DFT results

Compound; Case; Functional; Remark; Shortest Si–W bond length between adsorbate and surface [Å]; Shortest Si_ads–Si_surf distance [Å]; Shortest H–Si bond length between adsorbate and surface [Å]; max. Si-H bond length (adsorbate) [Å]; d_Si–Si of the adsorbed species [Å]
SiH3SiH2 adsorbed on the silicon-terminated (112) face of tetragonal WSi2 already covered with 6.4 bromine atoms per square nanometer; supercell area of 1.24 nm²; rev-vdW-DF2; "the surface itself rearranges; an adsorbed state may be short-lived; the layer has a lower arrangement that the search missed"; 2.59; 2.60; 1.69; 1.68; 2.39